Calculated properties

Q: What does r²SCAN give for corundum-type Mg$_4$Ta$_2$O$_9$ in #165 (+2% biaxial strain in the (11-20) plane)?
A: The harmonic mean of the directional hole effective masses is 1.250 m_e.

Q: What does B3LYP give for W3MoO12 in I4mm (at 12 GPa)?
A: The theoretical minimum direct band gap is 1.903 eV.